## (ClF4)(BF4) [Amm2, no. 38]
the Bethe-Salpeter equation for an X-ray absorption spectrum (on r2SCAN's bands) results
Cl K-edge XANES first-peak cross section (BSE): 0.82 Mb

## ZnSn4Te5 [P3m1, no. 156]
r2SCAN+rVV10 results
cell volume per atom: 32 Å3/atom